First-principles data

## SiOCH, modeled as methylated amorphous SiO2 with 2.8 Si-CH3 and 1.4 OH per nm², pivalic acid adsorbed, 1.45 nm² cell
transition-state theory on ωB97M-V//r2SCAN+rVV10 results
remark: not checked against measurements; one patch of a glass that a learned potential made; the slab may have a lower form
Arrhenius activation energy Ea,des for desorption of the intact molecule, T = 250 °C: 0.81 eV
log10 of the molecular desorption rate constant in s⁻¹ at 150 °C: 8.0
log10 of the molecular desorption rate constant in s⁻¹ at 250 °C: 9.8
log10 of the molecular desorption rate constant in s⁻¹ at 350 °C: 11.1
log10 of the molecular desorption rate constant in s⁻¹ at 450 °C: 11.9

## gaseous C2Cl4, name: tetrachloroethylene
PBE0-D3(BJ)//ωB97X-D3(BJ) results
remark: this method's mean absolute error is over its lab check's limit
EA (adiabatic): 0.63 eV

## interstitial H atom in the vicinity of the a-Hf0.5Zr0.5O2/a-SiO2 interface, 1.3 Å into the amorphous SiO2 from interface 1, bonded to 1 O at charge +1, bonded to 1 Si at charge -1
HSE results
remark: one site in one model; a metastable level; the H stays a proton, with its electrons on the stack's own atoms; its depth differs with its charge; this method missed its lab check
thermodynamic charge-state transition energy (0/-1) measured from the valence band top of amorphous Hf0.5Zr0.5O2: 2.33 eV
(0/-1) charge transition level below the CBM of amorphous Hf0.5Zr0.5O2: 2.98 eV
thermodynamic charge-state transition energy (0/-1) measured from the valence band top of amorphous SiO2: 3.10 eV
(0/-1) charge transition level below the CBM of amorphous SiO2: 4.37 eV

## aqueous cleavage of the Si-O bond of Si(OH)-O at a corner of the cage Si4O6, whose other corners bear H (a cluster model of SiO2) by F⁻, 3 further explicit waters, etchant at 1 mol/L, associative path
ωB97M-V/SMD//B3LYP-D4 results
remark: this method missed its lab check
Gibbs energy change ΔG for forming the prereaction complex from the separated reactants at 25 °C: 12.9 kJ mol⁻¹
ΔG_TS1 relative to the sum of the isolated reactants (Si–F bond making, T = 25 °C): 31.3 kJ mol⁻¹
Gibbs free energy change for forming the intermediate adduct from the separated reactants at 25 °C: -1.6 kJ mol⁻¹
Gibbs free energy of TS2 (Si–O bond cleavage) relative to the separated reactants at 25 °C: 4.1 kJ mol⁻¹
G_rel of the product complex (25 °C, reference: infinitely separated reactants): -56.4 kJ mol⁻¹